Simulation summary

* ZnAuRh (P6₃/mmc): r2SCAN density of states at the Fermi level 0.16 per eV per atom
* SnAu₃Mg₂Sr₃ (Amm2): r2SCAN nearest-neighbour Mg–Au distance 2.82 Å, nearest-neighbour Au–Sn distance 2.96 Å, nearest-neighbour Sr–Au distance 3.19 Å
* Cu2TeBr6 (R-3): r2SCAN+rVV10 band gap pressure coefficient 0.4 meV/GPa, calculated bandgap volume deformation potential αV -0.01 eV, calculated change in the smallest direct energy gap per unit volumetric strain -0.46 eV, inverse volume compressibility 18.6 GPa
* NiLi₆Br₈ (Fm-3m): r2SCAN+U 3d-projected electron count per Ni site in the occupied bands 8.3, VBM-referenced center of mass of the occupied Ni 3d partial DOS -3.23 eV, 4p-projected electron count per Br site in the occupied bands 5.7, VBM-referenced center of mass of the occupied Br 4p partial DOS -1.59 eV
* Mn₂CoO₆ (C2/m): r2SCAN+U+rVV10 mean local plus induced spin moment per Co atom 1 Bohr magnetons, mean local plus induced spin moment per Mn atom 3 Bohr magnetons
* Mn₃BiO₈ (P4₃32): r2SCAN+U site-resolved magnetic moment (Bi) -0.07 Bohr magnetons, site-resolved magnetic moment (Mn) 2.60 Bohr magnetons
* PbFCl-type EuOCl: r2SCAN saturation magnetic polarisation Js 1.31 T, spin polarization at EF 100 %
* Ga₉Cu₂Mg₃ (Immm): r2SCAN real part of the dielectric constant at a wavelength of 633 nm -15, imaginary part of the dielectric function at 633 nm 36
* HfAgRbS₃ (P2₁/m): r2SCAN with spin–orbit coupling valence-band spin splitting 0.00 meV, VB spin-splitting coefficient α 0.00 eV Å, SOC-induced conduction-band spin splitting 0.00 meV, spin-splitting strength α in the conduction band 0.00 eV Å
* Au₂Ni₇ (P-31m): r2SCAN unscreened intraband plasma energy 6.15 eV, minimum unscreened plasma energy over polarizations 5.97 eV, plasmonic FOM (−Re ε/Im ε) at 633 nm 0.81, solar-weighted absorptance of an optically thick sample 27 %, T_vis of a 10 nm film 24 %, width of the hyperbolic region 0.00 eV
* Mo₅Nb₃ (Imm2): r2SCAN (remark: metallic, and in good metals electrons carry most of the heat) B/G ratio 2.38, longitudinal sound velocity 6.19 km/s, transverse speed of sound 3.21 km/s, average speed of sound 3.60 km/s, Debye temperature (ΘD) 421 K, glass limit of κ_lat 1.1 W/(m·K)
* Y8BTe3Se3 (R-3m): r2SCAN+rVV10 unscreened intraband plasma energy 2.33 eV, minimum unscreened plasma energy over polarizations 1.78 eV, first (lowest) plasmon energy 15.66 eV, plasmonic FOM (−Re ε/Im ε) at 633 nm 0.05, solar-weighted absorptance of an optically thick sample 58 %, T_vis of a 10 nm film 54 %
* SnInMg₄ (P4/mmm): r2SCAN spectral reflectance R(λ) at 450 nm 69 %, spectral reflectance R(λ) at 550 nm 56 %, spectral reflectance R(λ) at 633 nm 44 %, spectral reflectance R(λ) at 650 nm 41 %
* C₂₄H₃₀N₆O₆S₄ (P-1): r2SCAN+rVV10 2p-projected electron count per C site in the occupied bands 2.8, VBM-referenced center of mass of the occupied C 2p partial DOS -5.06 eV, 1s-projected electron count per H site in the occupied bands 0.6, VBM-referenced center of mass of the occupied H 1s partial DOS -6.92 eV, 2p-projected electron count per O site in the occupied bands 4.9, VBM-referenced center of mass of the occupied O 2p partial DOS -3.94 eV
* SnCdRb₂Se₄ (I-42m): r2SCAN+rVV10 avg. Bader charge (Rb) 0.80 e, avg. Bader charge (Cd) 0.79 e, avg. Bader charge (Sn) 1.27 e, avg. Bader charge (Se) -0.91 e
* PaLuO₄ (P4/mmm): r2SCAN splitting of the top two valence bands 1.01 eV
* Ti5Ga3Al (P63/mcm): r2SCAN avg. Bader charge (Ti) 0.97 e, avg. Bader charge (Ga) -1.45 e, avg. Bader charge (Al) -0.50 e
* CaSr₂GeN (P4/mmm): r2SCAN+rVV10 Sr-site Vzz -16.8 ×10²¹ V/m², Sr-site field-gradient asymmetry parameter 0.06, magnitude of CQ(Sr) 124 MHz, highest NQR transition frequency for Sr 20.7 MHz, Ca-site Vzz -11.8 ×10²¹ V/m², Ca-site field-gradient asymmetry parameter 0.00
* PaRbCs₂O₄ (P2/m): r2SCAN electron effective mass at 5° from the a axis 0.47 mₑ, electron m* (∥ b) 0.67 mₑ, electron effective mass at 5° from the normal to the ab plane 0.96 mₑ
* InTi₂ScN (P4/mmm): r2SCAN maximum ρλ over the transport axes 23.5 ×10⁻¹⁶ Ω m²
* AcOsAl4Si2 (P4/mmm), 189Os Mössbauer spectrum: r2SCAN Os IS (vs. 189Ir source) -0.65 mm/s
* PtPd₄Ti (C2/m): r2SCAN CIELAB lightness L* 84, a* coordinate in CIELAB color space 1, b* coordinate in CIELAB colour space -1, CIELAB chroma C* 2
* Ac₃PmCs₄S₈ (R-3m): r2SCAN+rVV10 me* in the ab plane 0.58 mₑ, electron effective mass along c 0.65 mₑ
* GaCu₃Pd₁₂ (P4/mmm): r2SCAN avg. Bader charge (Pd) -0.14 e, avg. Bader charge (Cu) 0.31 e, avg. Bader charge (Ga) 0.71 e